Q: What does RPBE//rev-vdW-DF2 give for the reaction Mo(acac)3(g) + 3/2 SiH(CH3)3(g) → Mo(s) + 3 CH3CHCHC(CH3)O(g) + 3/2 SiH2(CH3)2(g) + 3/2 CO2(g) (acac: acetylacetonate) (remark: this method missed its lab check, putting depositions too far uphill)?
A: The ΔEel for the reaction is 2.10 eV, the Gibbs free energy of reaction at 200 °C and 1 bar partial pressure of each gas is -1.01 eV, the Gibbs free energy of reaction at 300 °C and 1 bar partial pressure of each gas is -1.60 eV and the Gibbs free energy of reaction at 400 °C and 1 bar partial pressure of each gas is -2.19 eV.

Q: What does RPBE//rev-vdW-DF2 give for the reaction Ru(C2H5)Cp(CO)2(g) + 2 HCHO(g) → Ru(s) + 7/2 C2H2(g) + 4 CO(g) + 7/2 H2(g) (remark: this method missed its lab check, putting depositions too far uphill)?
A: The ΔEel for the reaction is 9.91 eV, the Gibbs free energy of reaction at 200 °C and 1 bar partial pressure of each gas is 3.33 eV, the Gibbs free energy of reaction at 300 °C and 1 bar partial pressure of each gas is 2.19 eV and the Gibbs free energy of reaction at 400 °C and 1 bar partial pressure of each gas is 1.03 eV.

Q: What does RPBE//rev-vdW-DF2 give for the reaction Rh(C2H4)2Cp(g) + 5 (CH3)2NNH2(g) → Rh(s) + 5 CH3NCH2(g) + 2 C2H4(g) + 5 HCN(g) + 15/2 H2(g) (remark: this method missed its lab check, putting depositions too far uphill)?
A: The ΔEel for the reaction is 6.53 eV, the Gibbs free energy of reaction at 200 °C and 1 bar partial pressure of each gas is -5.33 eV, the Gibbs free energy of reaction at 300 °C and 1 bar partial pressure of each gas is -7.31 eV and the Gibbs free energy of reaction at 400 °C and 1 bar partial pressure of each gas is -9.31 eV.

Task: estimate the RPBE//rev-vdW-DF2 result for the reaction IrCp(CO)2(g) + 9/4 H2(g) → Ir(s) + 3/4 CpH(g) + 2 CO(g) + 5/4 CH4(g) (remark: this method missed its lab check, putting depositions too far uphill).
Answer: ΔEel for the reaction -0.39 eV, Gibbs free energy of reaction at 200 °C and 1 bar partial pressure of each gas -0.85 eV, Gibbs free energy of reaction at 300 °C and 1 bar partial pressure of each gas -0.99 eV and Gibbs free energy of reaction at 400 °C and 1 bar partial pressure of each gas -1.13 eV